Simulation summary

Task: estimate the GGA-PBE result for a thin (100)-oriented layer of ruthenium cobalt silicide (RuCoSi2) (approximately 9 Å thick, with Pt on the outermost Ru sites).
Answer: near-Fermi-level density of states (DOS, window half-width ≈ 0.2 eV) 0.622 states/eV per atom, spin polarization ratio near the Fermi energy 13.05 % and largest local spin magnetic moment μ_spin 0.533 μ_B

Task: estimate the RPBE result for the (100) face of FeB-type SiZr (t_film = 13.9 Å).
Answer: near-Fermi-level density of states (DOS, window half-width ≈ 0.2 eV) 0.522 states/eV per atom

Task: estimate the r²SCAN result for ordered RuGe0.5Si0.5 [P4/mmm].
Answer: near-Fermi-level density of states (DOS, window half-width ≈ 0.2 eV) 0.149 states/eV per atom

Task: estimate the PBE+D3(BJ) result for Ge3SiSn2 [Cm] (remark: doubtful).
Answer: near-Fermi-level density of states (DOS, window half-width ≈ 0.2 eV) 0.020 states/eV per atom

Q: What does GGA-PBE give for the (10-10) surface of CaGa2 [P63/mmc] (3.9 Å film)?
A: The near-Fermi-level density of states (DOS, window half-width ≈ 0.2 eV) is 0.718 states/eV per atom.

Q: What does revPBE give for the (11-20) face of Au-Ag compound AuAg [R-3m] (t_film = 7.3 Å) (remark: doubtful)?
A: The near-Fermi-level density of states (DOS, window half-width ≈ 0.2 eV) is 0.360 states/eV per atom.

Task: estimate the GGA-PBEsol result for the (11-20) surface of ZnPtAs2 [R3m] (6.0 Å film).
Answer: near-Fermi-level density of states (DOS, window half-width ≈ 0.2 eV) 0.472 states/eV per atom

Task: estimate the GGA-PBEsol result for the (100) face of Ag-Ni-Sn compound Ag2NiSn [Pmn2_1] (t_film = 6.8 Å) (remark: doubtful).
Answer: near-Fermi-level density of states (DOS, window half-width ≈ 0.2 eV) 0.594 states/eV per atom

Q: What does GGA-PBEsol give for the (10-10) face of C14 Mg2Y (t_film = 10.4 Å)?
A: The near-Fermi-level density of states (DOS, window half-width ≈ 0.2 eV) is 1.185 states/eV per atom.

Task: estimate the GGA-PBE result for the (100) surface of MoGeSi [Pmn21] (5.0 Å film).
Answer: near-Fermi-level density of states (DOS, window half-width ≈ 0.2 eV) 0.589 states/eV per atom

Task: estimate the RPBE+D3 result for AuSbS2 [P4mm].
Answer: near-Fermi-level density of states (DOS, window half-width ≈ 0.2 eV) 0.230 states/eV per atom and average Fermi velocity 10.44 10⁵ m/s

Task: estimate the GGA-PBE result for the (001) surface of C54 TiGe2 [Fddd] (13.2 Å film).
Answer: near-Fermi-level density of states (DOS, window half-width ≈ 0.2 eV) 0.719 states/eV per atom